First-principles data

amorphous HfO2 surface bearing 6.7 OH groups per nm², reaction Hf(NEtMe)4 → HfC12H32N4(H)* (in which the surface's O-H bond parts, with what it took from the surface in brackets; Hf(NEtMe)4 = tetrakis(ethylmethylamido)hafnium) at a full inhibitor layer of aniline (bound by aniline + OH* → C6H6N* + H2O; 4.2 per nm²), less one molecule per cell,, 1.19 nm² slab cell, gas phase at 10 Pa by transition-state theory on r²SCAN+rVV10 (remark: not checked against measurements; crowded by its periodic images; one patch of a glass that a learned potential made; the product can fall back, so it assumes a further step that takes 1 s; with estimated vibrations) => log10 of the net rate per site in s⁻¹, ignoring competing reactions (150 °C) -5.0, log10 of the net rate per site in s⁻¹, ignoring competing reactions (250 °C) -7.5, log10 of the net rate per site in s⁻¹, ignoring competing reactions (350 °C) -9.3